DFT results

Task: estimate the r²SCAN result for the (1 1 2) surface of Al2 Ir5 Zr1 [P4/mmm].
Answer: work function φ 4.92 eV

Task: estimate the r²SCAN result for Ca2Rh5B4 [Fmmm].
Answer: crystallographic density D$_{x}$ 7.08 g/cm³, energy relative to competing phases 4 meV per atom, cohesive energy 5.80 eV/atom and N(E$_{F}$) 0.38 per eV per atom

Q: What does VASP (PBEsol) give for Zn-doped GaSb (10^19 cm⁻³) grown at 450 °C with an anion share of 1?
A: The log10 p (cm^-3) is 19.04 and the solute supersaturation Δμ is -0.735 eV.

Task: estimate the r2SCAN+rVV10 result for the (2 1 0) surface of Te4 Zr5 [I4/m].
Answer: surface formation energy 0.84 J m⁻²

Task: estimate the r2SCAN+rVV10 result for the (11-20) surface of LiPbI3 [P3m1] (atoms: as cut).
Answer: ionisation potential from a semi-local functional 5.83 eV and depth of the conduction band minimum below the vacuum level in semilocal DFT 3.49 eV

Task: estimate the r2SCAN+rVV10 result for Cs3 Sb1 Te4 [P1].
Answer: crystallographic density D$_{x}$ 4.68 g/cm³ and cohesive energy 2.72 eV/atom

Task: estimate the r²SCAN result for Be1 K4 O4 Zn1 [I222].
Answer: volume per atom 15.3 Å³ per atom

Task: estimate the DFT code (r2SCAN) result for MoS2 with 20% WS2, doped with 10^17.5 cm⁻³ Nb, grown at 1025 °C with anion share 0.7.
Answer: log10 p (cm^-3) 17.24, acceptor ionisation energy 0.100 eV, log₁₀ of the solute saturation concentration in cm⁻³ 20.77 and solute supersaturation Δμ -1.43 eV

Q: What does r2SCAN+rVV10 give for the (0001) surface of Ba2 P2 Th1 [P-3m1]?
A: The work function φ is 3.11 eV.

Task: estimate the r2SCAN+rVV10 result for C8 Cs3 [R-3m].
Answer: volume per atom 29.9 Å³ per atom

Q: What does r2SCAN+rVV10 give for α-CuInSe$_{2}$?
A: The formation energy from the elements is -0.54 eV/atom.
In the lab, CuInSe2 (I-42d) shows a formation enthalpy of -200 kJ/mol.

Task: estimate the VASP (PBEsol with hybrid band edges) result for a crystal of Cu$_{2}$O with lithium doping of 10^17.6 per cm³, thermally annealed at 300 °C following 300 °C growth at anion share 1 under hydrogen at 10^−0.5 bar (remark: hydrogen from H2 or its compound with the anion, whichever gives it the lower chemical potential).
Answer: log10 p (cm^-3) 17.00, log10 of the compensating charge concentration in cm⁻³ 15.45 and solute supersaturation Δμ -0.158 eV

Q: What does HSE give for Bi1 Cl1 O2 Zn1 [Pmmn]?
A: The computed bandgap energy is 2.81 eV.

Task: estimate the r²SCAN result for BaCu2O2 [I41/amd].
Answer: formation energy from the elements -1.50 eV/atom

Task: estimate the r²SCAN result for LaRu2P [Cmcm].
Answer: formation energy from the elements -0.82 eV/atom

Task: estimate the r2SCAN+rVV10 result for the (1 0 0) surface of As1 Zr1 [Fm-3m].
Answer: work function φ 3.82 eV